## 3C-silicon carbide (space group F-43m, cubic), Li in an interstitial position (Li_i)
r²SCAN with HSE06 band edges results
Ec − ε(+1/0): 0.04 eV